## Si₂N₂O glass, reaction Si-O + H2S → Si-SH + H-O of one molecule with one Si-O bond, transition state for one representative 1.61 Å bond, attacked Si coordinated to 1 O and 3 N, leaving O coordinated to 2 Si at 163° to that bond
r²SCAN+rVV10 results
remark: a learned potential made the glass; other bonds change too; the highest of 2 saddles; a higher saddle may lie on the way
imaginary frequency (rest of the glass fixed): 30 cm-1
Si–O distance for the scissile bond (attacked to departing atom): 2.71 Å
Si–S distance (attacked atom to the molecule's S): 2.15 Å
internuclear distance r from the transferred H to the S of the attacking molecule: 3.53 Å
distance between the leaving O and the transferred H: 0.97 Å

## SnO₂ glass, reaction Sn-O + H2O → Sn-OH + H-O of one molecule with one Sn-O bond, in the transition-state structure for one 1.93 Å bond of the attacked SnO5 unit, selected for a low-energy TS, the leaving O bridging 2 Sn at an angle of 128°
r²SCAN+rVV10 results
remark: a learned potential made the glass; the attacked bond doesn't fully break
imaginary frequency (rest of the glass fixed): 238 cm-1
Sn–O distance for the scissile bond (attacked to departing atom): 2.02 Å
Sn–O distance (attacked atom to the molecule's O): 2.11 Å
internuclear distance r from the transferred H to the O of the attacking molecule: 1.09 Å
distance between the leaving O and the transferred H: 1.35 Å

## Y₂O₃ glass, reaction Y-O + NH3 → Y-NH2 + H-O of one molecule with one Y-O bond, at one 2.33 Å bond picked for a low product, with the attacked Y bonded to 7 O, and the leaving O to 4 Y at angles of 103°, 132° and 139° to the bond, at the transition state
r²SCAN+rVV10 results
remark: a learned potential made the glass; other bonds change too
imaginary frequency (rest of the glass fixed): 861 cm-1
Y–O distance for the scissile bond (attacked to departing atom): 3.72 Å
Y–N distance (attacked atom to the molecule's N): 2.70 Å
internuclear distance r from the transferred H to the N of the attacking molecule: 1.28 Å
distance between the leaving O and the transferred H: 1.23 Å

## GeS₂ glass, reaction Ge-S + H2 → Ge-H + H-S of one molecule with one Ge-S bond, at the TS for cleavage of one typical Ge–S bond (length 2.26 Å, Ge–S–Ge angle 83°, Ge center bound to 4 S, departing S to 2 Ge)
r²SCAN+rVV10 results
remark: a learned potential made the glass
imaginary frequency (rest of the glass fixed): 600 cm-1
Ge–S distance for the scissile bond (attacked to departing atom): 3.31 Å
Ge–H distance (attacked atom to the molecule's attacking atom): 2.03 Å
interatomic distance between the reacting molecule's attacking H and the migrating H: 0.81 Å
distance between the leaving S and the transferred H: 2.10 Å

## non-crystalline SiBCN with 8 atom % H (represented by Si₂₈B₂₄N₅₄C₈H₁₀), reaction B-N + CH3OH → B-OCH3 + H-N of one molecule with one B-N bond, at one 1.43 Å bond picked as typical, with the attacked B bonded to 2 N and 1 C, and the leaving N to 2 B and 1 Si at angles of 107° and 120° to the bond, at the transition state
r²SCAN+rVV10 results
remark: the glass is a bond-switching model; other bonds change too; the highest of 2 saddles; the H passes by way of another atom; the attacked bond doesn't fully break
imaginary frequency (rest of the glass fixed): 1614 cm-1
B–N distance for the scissile bond (attacked to departing atom): 1.63 Å
B–O distance (attacked atom to the molecule's O): 1.60 Å
internuclear distance r from the transferred H to the O of the attacking molecule: 2.18 Å
distance between the leaving N and the transferred H: 1.31 Å

## BPSG with an atomic ratio B:P:Si = 3:2:14 (modeled as Si₂₈B₆P₄O₇₅), reaction B-O + H2S → B-SH + H-O of one molecule with one B-O bond, at one B–O bond, 1.37 Å long, picked to give a low transition state, the attacked B bound to 3 O and the leaving O bound to 1 B and 1 Si at 118° to the bond, taken at the TS
r²SCAN+rVV10 results
remark: the glass is a bond-switching model; the attacked bond doesn't fully break; a higher saddle may lie on the way
imaginary frequency (rest of the glass fixed): 875 cm-1
B–O distance for the scissile bond (attacked to departing atom): 1.58 Å
B–S distance (attacked atom to the molecule's S): 2.10 Å
internuclear distance r from the transferred H to the S of the attacking molecule: 1.71 Å
distance between the leaving O and the transferred H: 1.17 Å

## SrTiO₃ glass, reaction Sr-O + NH3 → Sr-NH2 + H-O of one molecule with one Sr-O bond, saddle-point configuration, typical Sr–O bond 2.5 Å, attacked Sr with 8 O, leaving O bonded to 1 Ti and 3 Sr, angles to the bond 94°, 106° and 114°
r²SCAN+rVV10 results
remark: a learned potential made the glass; other bonds change too
imaginary frequency (rest of the glass fixed): 102 cm-1
Sr–O distance for the scissile bond (attacked to departing atom): 2.91 Å
Sr–N distance (attacked atom to the molecule's N): 2.58 Å
internuclear distance r from the transferred H to the N of the attacking molecule: 2.97 Å
distance between the leaving O and the transferred H: 0.98 Å

## amorphous sp²-bonded BN, reaction B-N + H2S → B-SH + H-N of one molecule with one B-N bond, at one 1.42 Å bond picked as typical, with the attacked B bonded to 3 N, and the leaving N to 3 B at angles of 102° and 115° to the bond, at the transition state
r²SCAN+rVV10 results
remark: the glass is a bond-switching model; the attacked bond doesn't fully break
imaginary frequency (rest of the glass fixed): 1362 cm-1
B–N distance for the scissile bond (attacked to departing atom): 1.51 Å
B–S distance (attacked atom to the molecule's S): 2.22 Å
internuclear distance r from the transferred H to the S of the attacking molecule: 1.63 Å
distance between the leaving N and the transferred H: 1.36 Å

## carbon-doped oxide (SiCOH) with one CH3 per Si (amorphous Si₂₂C₂₂O₃₃H₆₆ model), reaction Si-CH3 + H2S → Si-SH + CH4 of one molecule with one Si-CH3 bond, at the saddle point for cleavage of one 1.85 Å bond selected for a low-lying TS, attacked Si coordinated to 2 O and 2 C, departing C to 3 H and 1 Si at 111°, 111° and 113° relative to that bond
r²SCAN+rVV10 results
remark: the glass is a bond-switching model
imaginary frequency (rest of the glass fixed): 450 cm-1
Si–C distance for the scissile bond (attacked to departing atom): 2.18 Å
Si–S distance (attacked atom to the molecule's S): 2.64 Å
internuclear distance r from the transferred H to the S of the attacking molecule: 1.88 Å
distance between the leaving C and the transferred H: 1.24 Å

## ZnSnO₃ glass, reaction Zn-O + H2O → Zn-OH + H-O of one molecule with one Zn-O bond, at one 1.98 Å bond picked for a low product, with the attacked Zn bonded to 5 O, and the leaving O to 2 Zn and 2 Sn at angles of 94°, 102° and 108° to the bond, at the transition state
r²SCAN+rVV10 results
remark: a learned potential made the glass; other bonds change too; the attacked bond doesn't fully break
imaginary frequency (rest of the glass fixed): 630 cm-1
Zn–O distance for the scissile bond (attacked to departing atom): 2.25 Å
Zn–O distance (attacked atom to the molecule's O): 2.76 Å
internuclear distance r from the transferred H to the O of the attacking molecule: 1.23 Å
distance between the leaving O and the transferred H: 1.18 Å